Calculated properties

formula & space group & theory & volume [Å³/atom] \\
\hline
Zn$_2$Sc$_3$AlO$_8$ & R$\bar{3}$m & rigid-ion Morse (force field) & 11.3 \\